Computed values

compound  space group  system  theory  result
cubic FeCo₂Zn  No. 225  -  HISS  magnetic moment per atom 1.63 μB per atom
Ba2ZrTiO6  P4mm  1 + 1 superlattice  HSE06+BSE  Eb^exc of the direct-exciton ground state 0.621 eV; BSE refractive index at 589 nm 2.274
orthorhombic Ca₂PdIrIn  No. 59  m/n superlattice, m = 2, n = 2  PET-OMAD-S (machine-learned potential)  atomic volume 22.0 Å^3/atom
rhombohedral NbMoS₄  No. 160  m/n superlattice, m = 1, n = 1  r²SCAN+rVV10  atomic volume 18.6 Å^3/atom
tetragonal GdInAl₂  No. 123  -  optB88-vdW+U  magnetic moment per atom 1.78 μB per atom
Ni2Cu  P-3m1  -  r²SCAN+SOC  calculated bandgap 0.00 eV
Te₂Se  -  2D sheet, double layer, interlayer rotation 180°, Te at the Se top site  HSE06+D3  lattice constant a 4.033 Å; average nearest-neighbor distance 2.862 Å; height difference Δz between the highest and lowest atoms 10.60 Å; centre-to-centre interlayer spacing 7.183 Å
tetragonal MnCoFe₂Al₈  No. 123  m/n superlattice, m = 1, n = 1  BEEF-vdW  atomic volume 13.0 Å^3/atom
orthorhombic TiNbMoCu  No. 47  m/n superlattice, m = 1, n = 1  DFT-r2SCAN  atomic volume 15.5 Å^3/atom
Hf2SiGeO8  I-4m2  1 + 1 superlattice  DFT-r2SCAN  electron band mass 0.59 m₀
orthorhombic Hf₂V₂FeRuNi₂  No. 25  m/n superlattice, m = 2, n = 2  DFT-r2SCAN  E_form -0.21 eV/atom
monoclinic ZrTaV₂GeSi  No. 6  m/n superlattice, m = 2, n = 2  DFT-PBEsol  atomic volume 15.3 Å^3/atom